crystal & case & functional & remark & result \\
\hline
α-cristobalite SiO2(101) with 4.9 single silanols per nm² & Cl atom (in Cl2HfO; bonded to Hf; accepting an H bond from O; one of 2 alike) of the adsorbed product of the step O-HfCl3* + O → O-HfOCl2* + Cl (earlier: HfCl4 binds at O-H and loses Cl as HCl), coverage 0.61 per nm² & r2SCAN on r2SCAN+rVV10 geometries & the product may have lower forms & Bader effective charge of chlorine in the ground state -0.65 e; Bader charge of Cl with the core hole (hole charge included) 0.09 e; core-hole-induced increase in the adsorbate's Bader electron count (overestimates CT) 0.17; CLS_max − CLS_min for Cl 2p3/2 over like atoms (initial state) 0.15 eV \\
bare a-InGaZnO$_4$ & Cl atom (bonded to B, and to Ga of the surface) of intact adsorbed BCl3, surface concentration Γ = 0.86 nm⁻² & r2SCAN on r2SCAN+rVV10 geometries & one small patch, and a learned potential made the glass; partly dissociated, with a bond stretched by over 18%; at best metastable, as a reacted form is lower & Bader effective charge of chlorine in the ground state -0.61 e; Bader charge of Cl with the core hole (hole charge included) 0.05 e; core-hole-induced increase in the adsorbate's Bader electron count (overestimates CT) 0.23 \\